First-principles data

harmonic transition-state theory on optB88-vdW//rev-vdW-DF2 predicts that the reaction Ru(chd)(CO)3* + O* → Ru(chd)(CO)2* + CO2* on Ru(0001) precovered with 7.5 O per nm² (1.59 nm² cell, chd: 1,3-cyclohexadiene) (remark: the same calculation in rev-vdW-DF2 missed its lab check on clean surfaces' barriers; the barrier may be too low, as DFT didn't follow the whole path; DFT didn't follow the whole path; may be too fast, as any rise to the separated fragments isn't counted) has a 200 °C forward rate constant per site at unit coverages, log10(k/s⁻¹) of -8.0, a 300 °C forward rate constant per site at unit coverages, log10(k/s⁻¹) of -4.3 and a 400 °C forward rate constant per site at unit coverages, log10(k/s⁻¹) of -1.6.
harmonic transition-state theory on r²SCAN+rVV10//rev-vdW-DF2 predicts that the reaction MoCpCl* → Mo(Cp)* + Cl* on Mo(110) (remark: the same calculation in rev-vdW-DF2 missed its lab check on barriers) has a 200 °C forward rate constant, log10(k/s⁻¹) of 8.8, a 300 °C forward rate constant, log10(k/s⁻¹) of 9.6, a 400 °C forward rate constant, log10(k/s⁻¹) of 10.1 and a log10 of the reverse rate coefficient in s⁻¹ per surface site at 300 °C, for unit coverages of the reacting species of 10.1.